Calculated properties

At the GGA-PBEsol level, W3MoO12 (P4mm, tetragonal) (at 16 GPa) (remark: doubtful) shows a minimum distance from Mo to its nearest neighbors of 1.696 Å. At the PBE+D3(BJ) level, W3MoSe4Te4 (Cm, monoclinic) shows a minimum distance from Mo to its nearest neighbors of 2.541 Å and a largest Mo–ligand distance in the first coordination shell of 2.702 Å. According to GGA-PBEsol, Ta6Mo (C2/m, monoclinic) has a minimum distance from Mo to its nearest neighbors of 2.748 Å and a largest Mo–ligand distance in the first coordination shell of 2.781 Å. At the GGA-PBEsol level, TiMoSi2 (P21/m) shows a minimum distance from Mo to its nearest neighbors of 2.523 Å and a largest Mo–ligand distance in the first coordination shell of 2.599 Å. According to rev-vdW-DF2, WMoTe4 (C2/m, monoclinic) has a minimum distance from Mo to its nearest neighbors of 2.732 Å and a largest Mo–ligand distance in the first coordination shell of 2.734 Å. According to r²SCAN, NbW2Mo (Pm) has a minimum distance from Mo to its nearest neighbors of 2.755 Å and a largest Mo–ligand distance in the first coordination shell of 2.793 Å. At the GGA-PBEsol level, Na2VMoO4 (C2/m, monoclinic) (remark: doubtful) shows a minimum distance from Mo to its nearest neighbors of 2.086 Å and a largest Mo–ligand distance in the first coordination shell of 2.106 Å.